Simulation summary

P-3m1 TiSe2(0001) on P3121 GaPO4(0001) | r2SCAN+rVV10 | shortest interfacial contact distance 2.51 angstrom | interface dipole barrier -1.22 eV
Rh2P on CdSe(10-10) | r2SCAN with HSE06 band edges (remark: this method failed its lab check) | Ec − EF at the interface 0.11 eV | EF − Ev at the interface 1.31 eV